First-principles data

| Formula | Symmetry | System | Theory | Remark | Result |
|---|---|---|---|---|---|
| amorphous SiO₂ surface with an OH density of 4.1 nm⁻² | - | reaction [CH3O3S]* + Ru(EtCp)2 → EtCp* + [CH3O3S]Ru(EtCp) (Ru(EtCp)2 = bis(ethylcyclopentadienyl)ruthenium) at a full inhibitor layer of methanesulfonic acid (bound by MeSO3H + OH* → CH3SO3* + H2O; 3.4 per nm²), lateral cell area: 1.45 nm² | optB88-vdW//r²SCAN+rVV10 | not checked against measurements; from a constrained structure, not a true saddle; one patch of a glass that a learned potential made; the constraint may raise the top; the slab has a lower form | transition-state energy (relative to the separated reactants) 2.42 eV; activation barrier (from the adsorbed state) 3.42 eV |
| the reaction CH3I* → CH3* + I* on Al-terminated Al3Ti(110) | - | - | rev-vdW-DF2 | this method missed its lab check | activation barrier from the adsorbed reactant 0.53 eV; energy of the transition state relative to the gas-phase reactant 0.09 eV |
| amorphous InGaZnO4 | - | Zn atom (bonded to 4 O; 2.74 Å from the defect) at an O vacancy holding one H (charge -1; as H on metal; the missing O was bonded to 2 In and 2 Zn; nearest metals In at 2.0 Å, Zn at 2.0 Å, In at 2.5 Å, Zn at 2.8 Å and Ga at 3.6 Å) | LAK on r²SCAN geometries | such values missed their lab check; a learned potential made the glass; it may ionize in a larger cell; metals trap two of the electrons, and in HSE06 such forms are almost never as stable as charge +1 | quadrupole coupling C_Q of ⁶⁷Zn 26.7 MHz |
| gaseous CoCp(OH2) | - | name: aqua(cyclopentadienyl)cobalt | binary-encounter-Bethe (BEB) theory on Hartree-Fock orbitals with an ωB97M-V threshold | not checked against measurements; Hartree-Fock's electronic state may differ from DFT's | electron-impact ionization rate coefficient (Maxwellian electrons, kT = 2 eV) 1.5e-15 m³/s; electron-impact ionization rate coefficient (Maxwellian electrons, kT = 3 eV) 7e-15 m³/s; electron-impact ionization rate coefficient (Maxwellian electrons, kT = 5 eV) 3.1e-14 m³/s; electron-impact ionization rate coefficient (Maxwellian electrons, kT = 10 eV) 1.3e-13 m³/s |
| reaction SiCl2* → SiCl* + Cl* on Ni/Si-terminated NiSi(111) precovered with 3.5 Cl per nm² | - | simulation cell of 1.16 nm² in the surface plane | rev-vdW-DF2 | this method missed its lab check on clean surfaces' barriers; the saddle has no imaginary mode on a rigid slab; the surface itself rearranges; the layer rearranges into a higher form than its reference, and a lower one may exist | activation barrier from the adsorbed reactant 0.39 eV; reverse activation barrier from the separately adsorbed products 0.96 eV; energy of the transition state less that on the clean surface, both relative to the gas 0.59 eV |
| zinc-blende gallium phosphide | #216 | gallium-site arsenic | DD-RSH-CAM | - | distance from the As atom to its nearest neighbour, P (charge -1) 2.39 Å; displacement of the As atom from the lattice site (charge -1) 0.82 Å |
| a-In–Ga–Zn–O with cation ratio In:Ga:Zn = 1:1:4 | - | In atom (neighbours O at 2.07, 2.08, 2.10, 2.15 and 2.19 Å; nearest metal Ga at 2.86 Å; 2.41 Å from the defect) at an O vacancy (charge +1; the missing O was bonded to 1 In and 3 Zn; nearest metals Zn at 1.7 Å, Zn at 1.7 Å, Zn at 1.9 Å, In at 2.4 Å and Ga at 3.6 Å) | LAK on r²SCAN geometries | a learned potential made the glass; this form is never the stable one in HSE06 | net s spin on the atom (in its PAW sphere) -0.002 electrons; net p spin on the atom (in its PAW sphere) -0.002 electrons; net d spin on the atom (in its PAW sphere) 0.002 electrons |
| gas-phase ion-pair formation e⁻ + Ti(NH2)2(NMe2)2 → Ti(NH2)(NMe2)2⁺ + NH2⁻ + e⁻ | - | - | r²SCAN-D4//ωB97X-D3(BJ) | not checked against measurements | thermochemical threshold energy at 0 K 8.87 eV |
| clean Ag(111) single-crystal surface | - | ordered monolayer of the thiol C4H10S (R-SH → RS* + ½ H2, R = butyl), 5.56 molecules/nm², 2 per cell | rev-vdW-DF2 | this kind of calculation missed its lab check; without the metal adatoms that real thiolates bind; such tilts were far too large | mean tilt of the tails from the surface normal 9.5 degrees |
| gas-phase reaction Fe(acac)3 + H2O → Fe(OH)(acac)2 + Hacac | - | acac: acetylacetonato | ωB97M-V//PBE0-D3(BJ) | not checked against measurements; a ground state's spin is unsure | reaction enthalpy at 298 K 60.2 kJ/mol; Gibbs energy of reaction at 298 K and 1 bar 42 kJ/mol; Gibbs energy of reaction at 500 K and 1 bar 29 kJ/mol; Gibbs energy of reaction at 700 K and 1 bar 15 kJ/mol |
| a-In–Ga–Zn–O with cation ratio In:Ga:Zn = 5:1:3 | - | O atom (bonded to 3 In and 1 Ga at 1.85 to 2.34 Å), quenched sample no. 1, free of defects | LAK on r²SCAN geometries | such values missed their lab check; a learned potential made the glass | quadrupole coupling C_Q of ¹⁷O 2.39 MHz |
| organosilicate glass (SiCOH) with CH3/Si = 1/3 (Si₃₀C₁₀O₅₅H₃₀ model) | - | reaction Si-CH3 + HF → Si-F + CH4 of one molecule with one Si-CH3 bond, for one 1.83 Å Si–C bond selected for low transition-state energy, attacked Si coordinated by 3 O and 1 C, leaving C by 3 H and 1 Si, at 109°, 111° and 113° to the breaking bond | r²SCAN on r²SCAN+rVV10 geometries | barely checked against measurements; the glass is a bond-switching model; probably about 0.2 eV too low, to judge by coupled cluster on molecules | transition-state energy (relative to the free gas and the empty glass) 1.41 eV; activation barrier (from the molecule's lowest state beside the bond) 1.61 eV |